| compound | space group | system | theory | remark | result |
|---|---|---|---|---|---|
| O'3-sodium nickelate | #12 | temperature: 300 | r2SCAN+U | without scattering by spins | lattice thermal conductivity in its best direction at 300 K by the Boltzmann equation in r2SCAN+U 29.68 W/(m K); mean lattice thermal conductivity with one isotope of each element at 300 K by the Boltzmann equation in r2SCAN+U 17.35 W/(m K); lattice thermal conductivity along a at 300 K by the Boltzmann equation in r2SCAN+U 13.13 W/(m K); lattice thermal conductivity along b at 300 K by the Boltzmann equation in r2SCAN+U 29.68 W/(m K); lattice thermal conductivity along c at 300 K by the Boltzmann equation in r2SCAN+U 8.59 W/(m K) |
| rhombohedral LiMoO3 | #161 | - | r2SCAN+rVV10 | - | spin polarisation of the current, negative for the minority spin 0.00 %; root-mean-square Fermi velocity 5.33 10⁵ m/s; lowest plasma frequency of any direction 4.38 eV; resistivity times mean free path 12.6 10⁻¹⁶ Ω m²; resistivity times mean free path, along the best axis 11.0 10⁻¹⁶ Ω m²; resistivity times mean free path, along the worst axis 13.6 10⁻¹⁶ Ω m² |
| orthorhombic Ta2BN | #63 | - | r2SCAN, with independent particles | - | film's extinction coefficient k at 193 nm 1.92; film's refractive index n at 193 nm 2.31; thickness for an optical density of 3 at 193 nm 54 nm |
| (001) triclinic LaMg5Sb9Se9S11 surface | #1 | - | r²SCAN | - | surface energy 0.10 J/m² |
| Li2Mg2S3 | R-3m | - | HSE06+D3 | - | theoretical least direct gap 5.09 eV; density 2.43 g/cm³; energy above competing phases 18 meV/atom |
| tetragonal CuCd2InSe4 | #121 | - | r2SCAN+rVV10 | - | density 5.69 g/cm³; energy above competing phases 8 meV/atom; cohesive energy 3.15 eV/atom |
| (11-28) hexagonal tin monotelluride surface | #186 | - | r2SCAN+rVV10 | - | surface energy 0.42 J/m² |
| rhombohedral Ag3Cd3Ga11Te20 | #146 | temperature: 300 | r2SCAN+rVV10 | - | lattice thermal conductivity in its best direction at 300 K by the Boltzmann equation in r2SCAN 0.24 W/(m K); mean lattice thermal conductivity with one isotope of each element at 300 K by the Boltzmann equation in r2SCAN 0.20 W/(m K); share of the heat-carrying phonons' scattering that is by four-phonon collisions at 300 K by the Boltzmann equation in r2SCAN 29.9 %; free path beyond which half of the heat is carried at 300 K by the Boltzmann equation in r2SCAN 8.0 nm; lattice thermal conductivity along a at 300 K by the Boltzmann equation in r2SCAN 0.18 W/(m K); lattice thermal conductivity along b at 300 K by the Boltzmann equation in r2SCAN 0.18 W/(m K) |
| monoclinic LiMgCr(PO4)2 | #8 | - | r2SCAN+U | - | shear modulus 79 GPa; Young's modulus 194 GPa |
| orthorhombic LaYO3 | Pnma | - | r²SCAN | - | net moment 0.00 μB per atom |
| monoclinic PbBiMnO4 | #14 | - | r2SCAN+U | - | bulk modulus 45 GPa |
| (100) cubic ScIr2Al surface | #225 | - | PBEsol | - | surface energy 2.64 J/m² |